First-principles data

[r2SCAN+rVV10] Hg₂PdIn₂Cl₈ (No. 12): In-site bond length averaged over the 10 nearest neighbours = 3.359 Å